Q: What does binary-encounter-Bethe (BEB) theory on G0W0 levels//ωB97X-D3(BJ) give for gaseous Ru(C2H4)(CO) (name: carbonyl(ethylene)ruthenium) (remark: not checked against measurements; a ground state's spin is unsure)?
A: The total electron ionization (EI) cross-section maximum is 17.1 Å² and the electron energy at the ionization cross section maximum is 72 eV.

Q: What does RPBE ΔSCF on r2SCAN+rVV10 geometries give for a C atom (in C6H14N; bonded to 3 H and C; one of 4 alike) of the adsorbed product of the step SiH3(NiPr2) → SiH3* + NiPr2* on pristine tungsten (110) substrate (surface coverage 0.88 nm⁻²) (remark: its lab check passed, but had no case like this; the product may have lower forms)?
A: The BE(C 1s) relative to the Fermi edge with single-line experimental calibration is 284.55 eV.

Task: estimate the r2SCAN+rVV10 result for the reaction Nb-O + HCl → Nb-Cl + H-O of one molecule with one Nb-O bond in Nb₂O₅ in the amorphous state (breaking one 1.79 Å bond, chosen for its low saddle-point energy, between an attacked Nb with 6 O ligands and a leaving O linking 2 Nb at an angle of 144°) (remark: this method missed its lab check on reaction energies; a learned potential made the glass; other bonds change too; the search is unsure in glasses with a metal; the molecule falls apart with no barrier; the attacked bond doesn't fully break).
Answer: ΔEr with respect to the isolated gas molecule and the empty glass host (exothermic if < 0) -0.76 eV

Task: estimate the DD-r2SCAN result for Ga on Si's site next to S on O's site in α-quartz SiO2 (space group P3221) (in its lowest form at each charge) (remark: not checked against measurements).
Answer: lowest principal value of the elastic dipole tensor for q = -1, EF = E_VBM (positive = expansive) 3.2 eV, intermediate principal component of the defect elastic dipole in charge state -1, Fermi energy at the valence-band maximum, positive for a defect that expands the host 5.4 eV and largest principal value of the elastic dipole tensor in charge state -1 with the Fermi level at the VBM (positive for lattice expansion) 13.0 eV

Task: estimate the rev-vdW-DF2//r2SCAN+rVV10 result for the removal of one surface atom as SiH4(g) on 4H-SiC(000-1), with one H on each top C atom, after adsorbing 4.1 H per nm² (0.98 nm² cell) (remark: not checked against measurements; a rebuilt layer, which a real surface needn't reach; an upper bound; on the hexagonally stacked one of this polytype's two terraces).
Answer: lowest removal energy found among the sites, with any ligands supplied by the surface 5.13 eV

Q: What does r2SCAN meta-GGA give for an O atom (bonded to 3 In; 3.13 Å from the defect) at interstitial H (charge +1; as a hydroxyl; nearest metals Zn at 2.3 Å, In at 2.6 Å, In at 2.7 Å, In at 2.8 Å and In at 3.0 Å) in amorphous In-Zn-O with In:Zn = 2:1 (remark: not checked against measurements; a learned potential made the glass; without the cell's charged background, about 0.2 eV higher per unit of positive charge; with the core hole its sign may differ)?
A: The initial-state O 1s core-level binding energy shift relative to the O average in the defect-free film is -0.04 eV and the initial-state O 1s core-level binding energy shift relative to the same atom in the defect-free structure is 0.06 eV.

Q: What does harmonic transition-state theory on optB88-vdW//rev-vdW-DF2 give for Rh–PF₃ bond cleavage in adsorbed Rh(PF₃), giving Rh* + PF₃*, on Rh(100) (remark: the same calculation in rev-vdW-DF2 missed its lab check on barriers; a ligand is bound by another atom than usual; the saddle is mainly another motion than the bond's breaking)?
A: The base-10 logarithm of the forward reaction rate constant in s⁻¹ at 200 °C is 12.0, the base-10 logarithm of the forward reaction rate constant in s⁻¹ at 300 °C is 12.0 and the base-10 logarithm of the forward reaction rate constant in s⁻¹ at 400 °C is 12.0.

Task: estimate the r2SCAN meta-GGA result for Si at an interstitial site in bixbyite La₂O₃.
Answer: Bader charge on Si for defect charge state q = +4 3.29 e

Task: estimate the HSE06 hybrid DFT result for a defect pair of H at an interstitial site and Ti replacing Hf in zircon-type HfSiO₄ (charge 0, spin 1/2, about C1 symmetry, nucleus: Ti with 8 O at 2.03 to 2.33 Å, part of the defect and with the most spin) (remark: transition-metal guests' couplings missed their lab check; much of the isotropic part may be the PAW potential's error; the orbital term is left out, and may be large).
Answer: ⁴⁷Ti principal hyperfine coupling constant (smallest in magnitude) 27.0 MHz, ⁴⁷Ti principal hyperfine coupling constant (intermediate in magnitude) 29.8 MHz, largest-magnitude principal value of the ⁴⁷Ti hyperfine tensor 84.6 MHz and core spin-polarisation contribution to the ⁴⁷Ti Fermi contact term 64.1 MHz

Q: What does r2SCAN meta-GGA give for a Ga atom (bonded to 4 O; to 5 O without the defect; 2.38 Å from the defect) at an O vacancy (charge +2; the missing O was bonded to 1 In, 2 Ga and 1 Zn; nearest metals In at 2.1 Å, Zn at 2.3 Å, Ga at 2.4 Å, Ga at 2.4 Å and In at 2.8 Å) in amorphous InGaZnO_x (In/Ga/Zn molar ratio 1/3/2) (remark: not checked against measurements; a learned potential made the glass; without the cell's charged background, about 0.2 eV higher per unit of positive charge; with the core hole its sign may differ)?
A: The initial-state Ga 1s core-level binding energy shift relative to the Ga average in the defect-free film is 0.23 eV and the initial-state Ga 1s core-level binding energy shift relative to the same atom in the defect-free structure is 0.29 eV.

Task: estimate the HSE06 hybrid DFT result for Ca on Al's site next to Hf on Al's site in wurtzite AlN (space group P63mc) (charge -1, spin 1/2, about C1 symmetry, nucleus: Al with 4 N at 1.89 to 1.92 Å, 2.99 Å from the atom with the most spin) (remark: the isotropic part lacks core polarization).
Answer: ²⁷Al Fermi contact coupling A_iso 14.0 MHz and ²⁷Al dipolar hyperfine coupling b (A∥ = a_iso + 2b) 7.16 MHz

Q: What does harmonic transition-state theory on r2SCAN+rVV10//rev-vdW-DF2 give for the reaction SiH₃N(CH₃)₂* → N(CH₃)₂* + SiH₃* on Si-terminated C54-TiSi₂(111) precovered with 1.7 C₆H₆ per nm² (1.82 nm² surface supercell) (remark: the same calculation in rev-vdW-DF2 missed its lab check on clean surfaces' barriers; the barrier may be too high, as the path starts above the reactants' lowest state; may be too fast, as any rise to the separated fragments isn't counted)?
A: The base-10 logarithm of the forward reaction rate constant in s⁻¹ at 200 °C is 8.4, the base-10 logarithm of the forward reaction rate constant in s⁻¹ at 300 °C is 9.1 and the base-10 logarithm of the forward reaction rate constant in s⁻¹ at 400 °C is 9.7.

Q: What does HSE06 on r2SCAN geometries give for a Zn atom (bonded to 3 O; to 4 O without the defect; 2.27 Å from the defect) at an O vacancy (charge +2; the missing O was bonded to 4 Zn; nearest metals Zn at 2.3 Å, Zn at 2.4 Å, Zn at 2.6 Å, Zn at 3.3 Å and Zn at 3.4 Å) in amorphous Ga-Zn oxide (Ga:Zn = 1:5) (remark: such values missed their lab check; a learned potential made the glass)?
A: The ⁶⁷Zn NMR quadrupolar coupling parameter C_Q is 55.0 MHz.

Q: What does r2SCAN+rVV10 give for gallium and lutetium co-doped AlN, hexagonal BN-like polymorph with planarity enforced, 12.5% and 12.5% of cation sites respectively (no applied stress, one SQS realization with cell contents Al₃₆Ga₆Lu₆N₄₈) (remark: not checked against measurements)?
A: The total energy difference with respect to the wurtzite phase is 229.4 meV per formula unit.

Q: What does PBEsol ΔSCF on r2SCAN+rVV10 geometries give for an N atom (in C11H25HfN3; bonded to H, 2 C and Hf) of reacted HfCp(NMe2)3 (turned into C11H25HfN3 (with H2 from the slab, on O)) on OH-covered β-Ga₂O₃(010) (terminal hydroxyl density 5.8 nm⁻², bridging hydroxyl density 5.8 nm⁻²) (surface coverage 0.73 nm⁻²) (remark: its lab check passed, but had no case like this; other products may be lower)?
A: The N 1s BE (vs. E_vac of the adsorbate-free surface, one-point calibration to experiment) is 405.64 eV.

Q: What does rev-vdW-DF2 give for the elementary step SiFI₃* → SiI₃* + F* on the Si-terminated (210) surface of HfSi (cell with b < c < a) (remark: this method missed its lab check; it probably has a faster way to split)?
A: The transition-state energy referenced to the vapor-phase reactant is -1.36 eV.